Calculations on La₁₂Fe₆In (space group Im3̄) with DFT-r2SCAN yield an In 5s orbital occupancy per atom of 1.2, an indium 5s band centre (filled states only, Fermi level at zero) of -5.30 eV, an In 5p orbital occupancy per atom of 2.3 and an indium 5p band centre (filled states only, Fermi level at zero) of -1.18 eV. Calculations on Sc₆Cu₂Au (space group Immm) with DFT-r2SCAN yield a Sc 3d orbital occupancy per atom of 1.9, a scandium 3d band centre (filled states only, Fermi level at zero) of -1.30 eV, a Cu 3d orbital occupancy per atom of 9.7, a copper 3d band centre (filled states only, Fermi level at zero) of -3.61 eV, an Au 5d orbital occupancy per atom of 9.5 and a gold 5d band centre (filled states only, Fermi level at zero) of -5.14 eV.